Calculated properties

LiScAuAl [F-43m, cubic] | PET-OMat-S (machine-learned potential) | polycrystalline longitudinal sound velocity 4.883 km/s | v_t (polycrystal) 2.805 km/s | θ_D from the mean sound velocity 363.1 K
Ir5ZnAl4 [P4/mmm, tetragonal], Si_Al defect (8-fold site), 1 in 16 | r2SCAN | density of states within about 0.4 eV of the Fermi energy 0.192 states/eV per atom
Y3Au2Ag3(10-10) surface [P-62m, hexagonal], 19.1 Å film | HSE06 | calculated band gap 0.0 eV
Sc4ZnC2Bi(11-20) surface [P-6m2, hexagonal], 5.0 Å film | HSE06 | electron work function 3.3 eV
Ru4Ir4Co [I4/mmm, tetragonal] | PBEsol+DMFT | largest local d moment surviving at long times in the paramagnet 0.295 μ_B | maximum instantaneous local moment of a d shell 1.574 μ_B
Cu2Al3 [P-3m1, trigonal], Ge_Cu defect, 1 in 12 | HSEsol | density of states within about 0.4 eV of the Fermi energy 0.218 states/eV per atom
Y2Ga2Se [R-3m, rhombohedral], S_Se defect, 1 in 7 | HSE06 | density of states within about 0.4 eV of the Fermi energy 0.188 states/eV per atom
RuCoAl(001) surface [Cmcm, orthorhombic], 4.2 Å film | LDA | density of states within about 0.2 eV of the Fermi energy 1.694 states/eV per atom | spin polarization ratio near the Fermi energy 3.29 % | maximum local spin moment 1.193 μ_B
AgSnBi [R-3m, rhombohedral], Ag_i^0 defect, 24-atom cell, from the pure elements | PBEsol | E_form 0.0 eV
Ba5Ga5Si [P-6m2, hexagonal], Ge_Si defect, 1 in 4 | PBEsol (remark: doubtful) | density of states within about 0.4 eV of the Fermi energy 0.421 states/eV per atom
LaPtGe3 [I4mm, tetragonal] | PBEsol | wavenumber of the lowest-lying optical phonon at the Brillouin zone centre (negative if imaginary) 78.26 1/cm
ordered Hf0.5Ti0.5Ni, (11-20) thin film, about 8 Å thick (on the ordered crystal's own axes), with Co for the outermost Ni | r2SCAN | density of states within about 0.2 eV of the Fermi energy 0.802 states/eV per atom
PtPd [P-6m2], (11-20) surface, 6.8 Å film | HLE17 (remark: doubtful) | density of states within about 0.2 eV of the Fermi energy 1.801 states/eV per atom
GeNO2 [Pm, monoclinic], P_Ge defect (site 2 of 2), 1 in 8 | LDA (remark: doubtful) | net spin magnetic moment per cell 0.247 μ_B | maximum local spin moment 0.023 μ_B
ordered Mg0.5Cd0.25Hg0.25Te [Amm2, orthorhombic], Bi_Te defect (next to 1 Cd, 1 Hg and 2 Mg), 1 in 16 | PBEsol | substitution energy E_sub 2.1 eV
RuPt2(001) surface [I4/mmm, tetragonal], 5.8 Å film | HISS (remark: doubtful: it includes the strain energy of another functional's geometry) | surface energy γ 1.9 J/m^2
Ti5In4, (110) thin film, about 7 Å thick | rev-vdW-DF2 | density of states within about 0.2 eV of the Fermi energy 1.371 states/eV per atom
Ga6N5P [R3] | TASK | electron effective mass m* 0.18 m0
Ba3Pd7In2(100) surface [C2/m, monoclinic], 4.7 Å film | PET-MAD-S 1.6 (machine-learned potential) | surface energy γ 0.9 J/m^2
Na4TlI5 [Immm] | HSEsol | calculated smallest direct gap 3.752 eV
Ca2Ag3AuGe2S8 [P2] | r2SCAN | density 4.688 g/cm³ | mean nearest-neighbour (NN) spacing 2.367 angstrom | lattice constant a 6.825 angstrom | lattice constant b 7.163 angstrom | c lattice constant 7.286 angstrom | lattice angle β of the conventional cell 94.54 °
CaS2 [Immm] | LAK | calculated band gap 0.9 eV
rubidium oxide (Rb2O), (10-10) thin film, about 14 Å thick, with Na for the outermost Rb | r2SCAN | VBM depth below vacuum 2.9 eV
ordered Al0.5Ga0.5PTe2Se2 [P1, triclinic] | MACE-MPA-0 (machine-learned potential) | Hill shear modulus 9.17 GPa | VRH Young's modulus 23.51 GPa | largest normal-mode wavenumber at the simulation cell's Brillouin-zone center 377.3 1/cm | ΔH_mix relative to AlPTe2Se2 (P1) and GaPTe2Se2 (P1) -0.398 meV per atom | VRH Poisson's ratio 0.282 | polycrystalline longitudinal sound velocity 2.640 km/s
Nb5Te4 [I4/m], V substituting for Nb (7-fold site), 1 in 15 | PBEsol | lattice constant a 10.24 angstrom | c lattice constant 3.625 angstrom | average distance from the impurity site to the 7 nearest atoms 2.772 angstrom | relative change in volume per atom -0.712 %
Hf2CoSn(010) surface [P21/m, monoclinic], 7.2 Å film | PBEsol | electron work function 4.0 eV
rock-salt aluminum nitride, Mo_Al defect, 1 in 27 | WC | net spin magnetic moment per cell 3 μ_B | maximum local spin moment 1.823 μ_B
ScBr2I [C2/m, monoclinic], Y_Sc defect, 1 in 8 | r2SCAN+D3(BJ) | lattice constant a 6.757 angstrom | lattice constant b 12.28 angstrom | c lattice constant 6.789 angstrom | average distance from the impurity site to the 6 nearest atoms 2.858 angstrom | relative change in volume per atom 1.750 %
PbZrO3 [R-3c] | TASK | calculated band gap 4.2 eV
ScCoH3(100) surface [Cmcm, orthorhombic], 3.4 Å film | PBEsol+DMFT | largest local d moment surviving at long times in the paramagnet 0.726 μ_B | maximum instantaneous local moment of a d shell 1.438 μ_B
vanadium pentoxide (V2O5) [Fdd2, orthorhombic], N_O defect (site 1 of 3), 3.33% N | PBEsol (remark: doubtful) | calculated width of the largest electronic gap close to E_F 1.645 eV [measured: undoped V2O5 (orthorhombic, Pmmn): optical gap = 2.2 eV (single crystal, optical absorption edge)]
ScSbSe2Te, atomically thin sheet | HSEsol (remark: doubtful) | electron affinity 3.7 eV